Simulation summary

r2SCAN run on cubic boron arsenide (BAs) (F-43m), constant hydrostatic P = 8 GPa, tension ∥ [111], other σij relaxed, σ and ε referenced to the state under P alone finished: length of the most stretched B–As bond at 12.5% tensile strain = 2.278 angstrom, length of the most stretched B–As bond at 15% tensile strain = 2.347 angstrom, length of the most stretched B–As bond at 17.5% tensile strain = 2.428 angstrom, length of the most stretched B–As bond at 18.8% tensile strain = 2.472 angstrom, length of the most stretched B–As bond at 20% tensile strain = 2.520 angstrom